Simulation summary

Calculations on Vac_Ni^{0} in rhombohedral NiRu3La2 (R-3m) (periodic cell with 24 atoms) with PBEsol yield a density of electronic states g(E) within roughly 0.4 eV on either side of the Fermi level of 0.950 states/eV per atom. Calculations on Ca_Pt in CoPtO2 delafossite (7.69% Ca doping) with PBEsol yield a density of electronic states g(E) within roughly 0.4 eV on either side of the Fermi level of 0.215 states/eV per atom.